Calculated properties

Zr$_4$AuCu in #97 / SevenNet-l3i5 (machine-learned potential) / atomic volume 20.6 Å³ per atom
PbRu$_2$S$_6$ in #162, external pressure of 6 GPa / DFT (PBEsol) / atomic volume 17.3 Å³ per atom
PtCu3 in Pmm2 / OFR2 / atomic volume 12.5 Å³ per atom
Ga$_4$GeSb$_2$Te in #42, I$\bar{4}$2m configuration / SevenNet-0+D3(BJ) (machine-learned potential) / atomic volume 27.8 Å³ per atom